Calculated properties

Crystal; Symmetry; Case; Method; Remark; Result
Ni(dmap)2 adsorbed on Al/Ni-terminated NiAl(110) precovered with 4.9 C2H5 per nm²; -; 1.64 nm² cell, dmap: 1-dimethylamino-2-propoxide; RPBE//rev-vdW-DF2; "the same calculation in rev-vdW-DF2 missed its lab check on clean surfaces; it binds differently on the clean surface"; adsorption energy difference from the bare surface (positive if weaker) 0.60 eV
clean Al(100) surface after addition of 3.1 Cl/nm²; -; recoil ejection of AlCl from the surface, kick along the outward normal to the group fragment of 1 Al and 1 Cl as a whole with ligands that it shared with its neighbours, which has 6 Al-Al and 1 Cl-Al bonds to the surface and whose Al lies 3.98 Å below the highest atom, 1.27 nm² cell at 0 K; r²SCAN molecular dynamics; not checked against measurements; "outward kinetic energy left to the fragment of 1 Al and 1 Cl once it has escaped (estimated after a recoil of 4.351 eV) 0.28 eV; outward kinetic energy left to the fragment of 1 Al and 1 Cl once it has escaped (estimated after a recoil of 4.931 eV) 0.90 eV"
beta-Si3N4; -; point defect Ag_Si, charge 0, spin 3/2, about Cs symmetry, nucleus: Ag with 4 N at 1.97 to 2.05 Å, part of the defect, 1.97 Å from the atom with the most spin; PBEsol on HSE06 geometries; "transition-metal guests' couplings missed their lab check; the orbital term is left out, and may be large"; anisotropic ¹⁰⁷Ag hyperfine constant b (A_∥ = a + 2b) -5.12 MHz
indium cluster containing 5 atoms, supported on rhodium(111); -; minimum-energy surface-parallel geometry; DFT-PBEsol; -; "shortest In-In bond length in the cluster 3.03 Å; d_min to surface Rh 2.64 Å; cluster charge by Bader (QTAIM) partitioning 1.70 e; sum of the Hirshfeld spin moments of the cluster atoms 0.0 Bohr magnetons; cluster–support adhesion energy, E_adh (gas-phase cluster fixed in the adsorbed geometry as reference, positive for binding) 12.10 eV"
the gas-phase reaction OsO → Os + O; -; -; a collision-limit estimate on CCSD(T)//PBE0-D3(BJ); "not checked against measurements; spin-orbit coupling is treated only roughly; a ground state's spin is unsure; the program warned about an electronic state"; "upper limit of log10 k∞ (k∞ in s⁻¹) at 200 °C -37.0; upper limit of log10 k∞ (k∞ in s⁻¹) at 300 °C -27.8; upper limit of log10 k∞ (k∞ in s⁻¹) at 400 °C -21.3"
(Ca, Nb) co-doped monoclinic HfO2 (P21/c) with 6.25% Ca and 12.5% Nb on the cation sites; -; fully relaxed Hf26Nb4Ca2O64 supercell, one special quasi-random structure; HSE06 on r²SCAN+rVV10 geometries; not checked against measurements; "highest occupied energy level vs. that of the polar Pca2_1 polymorph, aligned on the anions -0.03 eV; conduction-band offset relative to the polar Pca21 phase (anion-aligned) -0.02 eV"
Al3Ti; I4/mmm, No. 139; Y in solid solution, Δμ_i ≤ 0 and vacancy E_f ≥ 0 as the only bounds on the rich limits, no limits from other compounds; DFT-r2SCAN; this method missed its lab check; "Q (V_Al mechanism, equilibrium, Ti-rich, from the most stable site) 3.11 eV; equilibrium activation energy for diffusion by the Al vacancy mechanism, relative to its most stable site (Al-rich limit) 5.70 eV"
Pt diffusion along the coincidence interface of Ru(0001) with Ti-terminated TiN(111); -; matched at 16:13 surface cells, rotated by 13.9°, TiN strained by 0.3% and 0.3%; DFT-PBEsol; "the same calculation in r2SCAN missed its lab check; an idealized interface"; "Q along [2-1-10] (formation + migration) 4.24 eV; Q along [01-10] (formation + migration) 4.24 eV; activation energy in the easiest direction minus the bulk value -1.10 eV; activation enthalpy of s·δ·D_gb relative to volume diffusion, lowest-energy direction -1.76 eV"
solid Co(C7H10N2)2(C8H5F3NO)2 (C7H10N2 has SMILES CN(C)c1ccncc1, C8H5F3NO has SMILES [O-]C(=Cc1ccccn1)C(F)(F)F); -; molecular crystal, space group P-1, 1 formula unit per primitive cell; rev-vdW-DF2; "this method missed its lab check on differences between like compounds; a free molecule has an imaginary mode"; ΔZPVE (solid → vapor) -5.6 kJ/mol
one additional S atom incorporated in an amorphous Ti35Al15N50 matrix; -; averaged over supercells, no ZPE correction; RPBE on rescaled r²SCAN geometries; "not checked against measurements; a site's energy may be too low, if the glass itself settled; the glass itself settled at a saddle, which makes this unsure; a most stable site has a host atom moved to another place, and a lower one may have been missed; an unconverged hop may be higher; the glass itself settled at a site, which makes this unsure; one hop may have a higher saddle; for H in metallic glasses such barriers are mostly above the measured ones; a learned potential made the glass"; activation energy of the diffusion coefficient 4.16 eV
amorphous HfO2 bearing 6.7 OH groups per square nanometer; -; "C atom (in a molecule with no bond to the surface; bonded to 3 H and C; one of 2 alike) of intact adsorbed 3-hexyne, surface coverage 0.84 nm⁻²"; r²SCAN ΔSCF on r²SCAN+rVV10 geometries; "its lab check passed, but had no case like this; one small patch, and a learned potential made the glass"; BE(C 1s) relative to E_vac of the surface prior to adsorption (single-line experimental calibration) 289.47 eV
gallium zinc oxide (amorphous, 1 Ga per 5 Zn); -; O atom (neighbours Zn at 1.93 Å (which has 4 O), Zn at 1.94 Å (4 O), Zn at 1.95 Å (4 O), Zn at 1.97 Å (4 O)), defect-free quenched configuration #7; LAK ΔSCF on r²SCAN geometries; "not checked against measurements; a learned potential made the glass"; O 1s BE shift vs. mean O BE of the defect-free film -0.02 eV
Ru; P6_3/mmc, No. 194; Ti-F complex (substitutional Ti and off-center substitutional F on two Ru sites), supercell of 96 sites, pair distance 3.11 Å, ideal sites 2.65 Å apart, no shared host neighbours, F with 3 neighbouring Ru; DFT-r2SCAN; -; "relaxation volume change ΔV_rel on pairing 0.1 Å^3; maximum host-atom displacement 0.08 Å; partial charge on titanium from Bader analysis 1.43 e; d_min(Ti-Ru) 2.63 Å; displacement of Ti from the ideal lattice site 0.12 Å; partial charge on fluorine from Bader analysis -0.69 e"
an O vacancy with added S near the interface of amorphous Al2O3 on amorphous InGaZnO4; -; 0.7 Å into the amorphous InGaZnO4 from interface 2; HISS; "one site in one model; a metastable level in HSE06; the passivant doesn't stay bonded at the defect; includes a wider rearrangement of the stack; an unsure charge correction; its depth differs with its charge; the same calculation in HSE06 missed its lab check"; +5/+4 trap level above the valence band edge of amorphous InGaZnO4 2.22 eV
F–Si(100)(2×1) with one Si–F bond per dimer atom; -; "surface Si atom (bonded to F and 2 Si, and to O of the adsorbate; 1.4 Å below the adsorbate-free surface's top heavy atom) beside reacted HCOOH (inserted into a surface Si-Si bond), surface coverage 0.85 nm⁻²"; r²SCAN ΔSCF on r²SCAN+rVV10 geometries; other products may be lower; "BE(Si 2p3/2) relative to E_vac of the surface prior to adsorption (single-line experimental calibration) 107.42 eV; Si 2p3/2 chemical shift referenced to the substrate's own Si 2p3/2 line 1.88 eV; initial-state contribution to the Si 2p3/2 core-level shift relative to the substrate peak 1.04 eV; screening component of the substrate-referenced silicon 2p3/2 binding-energy shift 0.84 eV"
theta-Al2O3; -; Mg_Al–Mg_Al, charge +1, spin 3/2, on the Al site with 4 O at a mean 1.77 Å and the Al site with 6 O at a mean 1.93 Å, about C1 symmetry, nucleus: Mg with 4 O at 1.85 to 1.93 Å, part of the defect, 1.91 Å from the atom with the most spin; DFT-HSE06; the isotropic part lacks core polarization; "isotropic hyperfine constant a(²⁵Mg) 3.11 MHz; b(²⁵Mg) = (A∥ − a)/2 -0.07 MHz"
thermal ALD of Mo on Mo(111) from Mo(PhEt)2, then O3, then H2; -; doses: 10 Pa for 2 s then 100 Pa for 10 s then 100 Pa for 10 s, with 5 s purges, PhEt: ethylbenzene; a mean-field microkinetic model on RPBE//rev-vdW-DF2 (worse than guessing on published processes); "this model missed its lab check; the precursor already loosens a ligand as it lands; the model has no sink for the precursor's carbon, so any that stays limits growth; saturation is unsure, as dense layers rebuild the surface; etching, with solid Mo4O11 favoured; that may be false, as this functional puts deposition too far uphill; etching may be this functional's error"; net number of Mo atoms deposited per unit area per cycle at 400 °C -6.4 atoms/nm²
reaction HCl* → Cl* + H* on Ru/Si-terminated CsCl-type RuSi(110) precovered with 6.2 P per nm²; -; 0.97 nm² surface supercell; rev-vdW-DF2; "this method missed its lab check on clean surfaces' barriers; the surface itself rearranges"; E_a,rev (from separately adsorbed products) 0.76 eV
the reaction HfHNCl* → HfHCl* + N* on Hf/N-terminated HfN(100); -; -; r²SCAN+rVV10//rev-vdW-DF2; this method puts whole depositions too far uphill; energy of reaction with all species adsorbed separately 2.50 eV
reactant complex of the gas-phase addition MoO2Cl2 + SiH3N(CH3)2 → MoO(N(CH3)2)(SiH3O)Cl2; -; multiplicity: singlet; PW6B95-D3(BJ)//ωB97X-D3(BJ); not checked against measurements; enthalpy relative to the separated reactants at 298 K -59.6 kJ/mol
gaseous GaHCl; -; name: chlorohydridogallium; binary-encounter-Bethe (BEB) theory on Hartree-Fock orbitals with an ωB97M-V threshold; this method missed its lab check; maximum total EI cross section 6.81 Å²
Σ59 (553)[1-10] symmetric tilt grain boundary in fcc Cu; -; tensile loading along the GB normal, 0 K, lateral cell constrained, 50 sites, minimum in-plane width 2.5 Å, GBs 12 Å apart; RPBE; not checked against measurements; change of theoretical tensile strength versus perfect crystal, same pulling direction, smallest cell -47.1 %
non-crystalline In–Ga–Zn oxide with [In]:[Ga]:[Zn] = 1:1:2; -; "Zn atom (neighbours O at 1.94, 1.96 and 1.98 Å; nearest metal Zn at 2.64 Å; 1.86 Å from the defect) with the most spin in its sphere at an O vacancy with one H 2.1 Å away (charge 0; as H on metal; the missing O was bonded to 1 In, 1 Ga and 2 Zn; the metals nearest to the vacant site are Zn at 1.6 Å, Zn at 1.9 Å, In at 2.2 Å, Ga at 3.0 Å and Ga at 3.5 Å)"; DFT-r2SCAN; "not checked against measurements; a learned potential made the glass; it may ionize in a larger cell; the isotropic part lacks core polarization; this form is never the stable one in HSE06"; "⁶⁷Zn isotropic hf coupling 249 MHz; principal value of A(⁶⁷Zn) with the smallest magnitude 238 MHz; principal value of A(⁶⁷Zn) with the second-largest magnitude 240 MHz; principal ⁶⁷Zn HFCC (largest in magnitude) 269 MHz"
a 2-atom Fe cluster on monolayer h-BN; -; lowest form found, unreacted with the surface; HSE06+D3(BJ)//r²SCAN+rVV10; the same calculation in r2SCAN+rVV10 missed its lab check; "energy gain per atom on clustering of isolated adatoms (positive if clustering is favorable) 0.53 eV; energy cost of splitting off one atom as an isolated adatom 1.07 eV; binding energy per atom relative to free atoms (positive = bound) 0.57 eV"